Calculated properties

formula  case  theory  remark  result
initially bare α-quartz SiO2(0001), closed by siloxane bridges, after replacing 7.0 O per nm² by S  1.44 nm² cell  r2SCAN+rVV10  -  mean net atomic charge (Bader) of added S with 2 Si neighbors -1.40 e; ⟨d(S–Si)⟩ for added S bonded to 2 Si 2.131 Å
hydroxylated monoclinic ZrO2(001), with 7.5 bridging OH per nm², after replacing 5.6 OH per nm² by F  1.07 nm² cell  r2SCAN+rVV10  -  mean net atomic charge (Bader) of added F with 2 Zr neighbors -0.77 e; ⟨d(F–Zr)⟩ for added F bonded to 2 Zr 2.140 Å
Si(111), with one F on each top Si atom, after adsorbing 5.2 F per nm²  1.15 nm² cell  r2SCAN+rVV10  a rebuilt layer, which a real surface needn't reach  mean net atomic charge (Bader) of added F with 1 Si neighbors -0.87 e; ⟨d(F–Si)⟩ for added F bonded to 1 Si 1.594 Å